Task: estimate the HSE06 result for Mo12Zn11CuO48 [P1].
Answer: sizes of the largest moments within atomic spheres (Cu) 0.77 μB